Simulation summary

1. Rb2TlFeF6 in Fm-3m, element: Fe: r2SCAN+U+V average U value from linear response theory with r²SCAN 4.71 eV, mean linear-response V (metal–ligand, r2SCAN) 1.35 eV
2. orthorhombic chromium dichloride in Pnnm, element: Cr: r2SCAN+U+V average U value from linear response theory with r²SCAN 5.22 eV, mean linear-response V (metal–ligand, r2SCAN) 0.14 eV
3. rhombohedral Li4Fe3VO8 in R-3m, element: Fe: r2SCAN+U+V average U value from linear response theory with r²SCAN 4.72 eV, mean linear-response V (metal–ligand, r2SCAN) 0.76 eV
4. Mn2CrCl6 in Pnnm, element: Cr: r2SCAN+U+V average U value from linear response theory with r²SCAN 5.58 eV, mean linear-response V (metal–ligand, r2SCAN) 0.34 eV